According to MS-PBEl, the (001) surface of Ti4Pd [I4/mmm, No. 139] (slab thickness = 8.5 Å) (remark: doubtful: it includes the strain energy of another functional's geometry) has a surface energy of 1.63 J/m2.
At the r²SCAN level, the (010) surface of CoSn4 [Ccce] (23.0 Å film) (remark: doubtful: this method may have relaxed the cell to another structure than the given one) shows a surface energy of 0.54 J/m2.
According to HSE, the (100) surface of YCuS2 [Pnma, No. 62] (slab thickness = 6.6 Å) has a surface energy of 0.54 J/m2.
At the GGA-PBEsol level, the (11-20) surface of Sr2ScBiO6 [R-3, No. 148] (slab thickness = 5.8 Å) shows an electron affinity of 4.13 eV.
At the HSE level, the (10-11) surface of Sn4SbP2 [R-3m, No. 166] (slab thickness = 7.0 Å) (remark: doubtful: it includes the strain energy of another functional's geometry) shows a surface energy of 0.45 J/m2.
According to GGA-PBEsol, a thin (311)-oriented layer of metallic silver (~10 Å thick, outermost Ag replaced by Pd) has a work function of 4.91 eV.
At the r2SCAN+SOC level, the (0001) surface of Au2Ag3 [R-3m, No. 166] (slab thickness = 11.8 Å) shows a density of states within about 0.2 eV of the Fermi level of 0.275 states/eV per atom.
According to HSE, Ir substituting for Nb in Nb3Au [Pm-3n] (1 in 24) has a density of states within about 0.4 eV of the Fermi level of 0.901 states/eV per atom.
According to LAK, the (010) surface of Mg2HgS3 [Fdd2, No. 43] (slab thickness = 18.2 Å) has an electron affinity of 3.98 eV.
At the HISS level, the (101) surface of Mg4GaSn [P4/mmm, No. 123] (slab thickness = 3.8 Å) shows a calculated band gap of 0.00 eV.
At the GGA-PBEsol level, the (110) surface of Ni2VP3 [Pmc21] (9.0 Å film) shows a work function of 5.23 eV.
At the PET-OMat-S+D3(BJ) (machine-learned potential) level, the (11-20) surface of AgBr3 [R-3m, No. 166] (slab thickness = 4.2 Å) shows a surface energy of 0.16 J/m2.
At the GGA-PBEsol level, MoIr [Pmma, No. 51] shows a volume of 14.6 Å³/atom.
At the DFT-LDA level, the (10-10) surface of In2AlAs3 [P-3m1] (6.8 Å film) shows a work function of 4.33 eV.
According to r²SCAN, La4SbN2 [Cmcm] has a formation energy of -1.26 eV/atom.
According to HSE12, Co3RuAg6Cu6 [Pm, No. 6] has a magnetic moment of 0.45 μB/atom.
According to HSE06+D3(BJ), a sheet of Hf3Te2 [I4/mmm] (2 layers) has a calculated band gap of 0.00 eV.
At the HISS level, the (100) surface of Sc2CoAl4Ge2 [I4/mmm, No. 139] (slab thickness = 6.0 Å) (remark: doubtful: it includes the strain energy of another functional's geometry) shows a surface energy of 1.60 J/m2.
According to r²SCAN, a two-dimensional crystal of HfPtSe3Te [Cm, No. 8] (2-layer) (remark: doubtful) has an electron affinity of 4.72 eV.
According to r²SCAN, a substitutional Pb impurity at the Ni site in L12 Ni3Fe [Pm-3m, No. 221] (substitution level 1/24) (remark: doubtful: it includes the strain energy of another functional's geometry) has a substitution energy of 2.43 eV.
At the GGA-PBEsol level, Al2PAs [I-42d, No. 122] shows a mean electronic relative permittivity of 8.927 and a long-wavelength refractive index (mean over directions) of 2.988.
At the HSE level, the (010) surface of AgMnO2 [C2/m, No. 12] (slab thickness = 8.6 Å) (remark: not the ground state) shows a magnetic moment of 1.00 μB/atom.
At the v2-sregTM level, K2RuBr6 [C2/m, No. 12] shows a magnetic moment of 0.22 μB/atom.
According to r²SCAN, the (100) surface of Ba2ThS6 [P42/nmc, No. 137] (slab thickness = 8.2 Å) has a surface energy of 0.53 J/m2.
At the GGA-PBEsol level, CsRbPuO2Br4 [Cm, No. 8] shows a volume of 30.9 Å³/atom.
At the OFR2 level, the (101) surface of Ti5Rh4Pt [P4/mmm, No. 123] (slab thickness = 11.4 Å) (remark: doubtful: it includes the strain energy of another functional's geometry) shows a surface energy of 2.25 J/m2.
At the r2SCAN+rVV10 level, Fe substituting for Pd in PdSiS3 [C2/m] (1 in 6) shows a lattice constant b of 3.397 Å.
According to r²SCAN, neutral Pt on the Rh site in RhPt5In2 [Pbam, No. 55] (32-atom cell, chemical potentials of the pure elements) has a formation energy of -0.28 eV.
At the GGA-PBEsol level, Al3Ga3As2Sb4 [C222, No. 21] shows a formation energy of 0.01 eV/atom.
According to MACE-MPA-0 (machine-learned potential), Pt2NiAg [P4/mmm, No. 123] has a bulk modulus of 168 GPa.
At the GGA-PBEsol level, Pd6Au5Al [Immm, No. 71] shows a lowest optical phonon at the zone centre (negative if imaginary) of 58.94 cm⁻¹.
According to HSE, the (100) surface of RuRhNi2 [I-4m2, No. 119] (slab thickness = 5.4 Å) has a density of states within about 0.2 eV of the Fermi level of 0.832 states/eV per atom.